Simulation summary

According to ωB97X-D3(BJ), gas-phase CH₃CH₂I activation by IrH(PF₃)₃ through oxidative addition to yield IrH(C₂H₅)I(PF₃)₃ has a C-I distance (broken bond, in the product) of 3.37 Å, a C-I Mayer bond order (broken bond, in the product) of 0.04, a Ir-C distance (new bond in the product) of 2.17 Å, a Ir-C Mayer bond order (new bond in the product) of 0.82, a Ir-I distance (new bond in the product) of 2.67 Å and a Ir-I Mayer bond order (new bond in the product) of 0.71.

According to ωB97X-D3(BJ), the transition structure for Pt(C₂H₅)I(PF₃)₃ formation from Pt(PF₃)₃ and CH₃CH₂I by gas-phase oxidative addition (singlet reaction channel) has a C-I distance (breaking bond) of 2.64 Å, a C-I Mayer bond order (breaking bond) of 0.59, a Pt-C distance (forming bond) of 2.74 Å, a Pt-C Mayer bond order (forming bond) of 0.28, a Pt-I distance (forming bond) of 2.71 Å and a Pt-I Mayer bond order (forming bond) of 0.45.

According to ωB97X-D3(BJ), the transition state of the gas-phase oxidative addition Pt(CH2CHCH2)2 + CH3CH2I → Pt(CH2CHCH2)2(C2H5)I (singlet path) has a C-I distance (breaking bond) of 2.42 Å, a C-I Mayer bond order (breaking bond) of 0.68, a Pt-C distance (forming bond) of 2.35 Å, a Pt-C Mayer bond order (forming bond) of 0.36, a Pt-I distance (forming bond) of 2.61 Å and a Pt-I Mayer bond order (forming bond) of 0.51.